[PBE0] CdGeO3 (R-3c): calculated direct band gap = 3.557 eV, median energy of optical transitions = 11.76 eV
[AM05] HfZr3O8 (C2/m), on the lattice of HfTi3O8 (remark: doubtful: a control may not isolate what it is meant to, or may not be quite as described): calculated direct band gap = 4.123 eV